Simulation summary

formula & system & functional & remark & r(Rh-Cl) at the TS, bond formed [Å] & r‡(Rh-Cl), shorter of two cleaved bonds [Å] & Rh–Cl distance at the saddle point, longer of two bonds broken by the reaction [Å] & lower bound on the imaginary frequency of the transition state [cm-1] \\
\hline
Rh(111) with 1.0 Cl per nm² on its terrace & etch step *Rh + *Cl → RhCl(g) (the Rh is an adatom, and takes Cl from the terrace), 0.99 nm² cell & r2SCAN+rVV10 & its electronic state is in doubt; r2SCAN+rVV10's magnetism here may be an artefact & 2.77 & 2.62 & 3.40 & 82 \\